Computed values

intermetallic TaRh₂Al, (110) film, thickness ~10 Å, Ga replacing the outermost Al atoms / HISS / calculated band gap Eg 0.00 eV
HBiSe₂O₆ (Cc), sheet, 1L nanosheet / SCAN / calculated band gap Eg 4.18 eV